Simulation summary

With MACE-MPA-0+D3(BJ) (machine-learned potential), we obtain for monoclinic CoAsO4 (space group C2/m) (under 2 GPa) an average volume per atom of 10.4 A^3/atom.

With HSEsol, we obtain for cubic distrontium silicide (space group Fm-3m) ((001) plane strained biaxially by +1.6%) a calculated lowest direct band-gap energy E_dir of 0.707 eV.